{"compound": "Pb₃S₂Se(100) slab", "space_group": "Imm2", "system": "8.6 Å thick layer", "method": "HSE06@PBE", "VBM depth below vacuum [eV]": 5.21}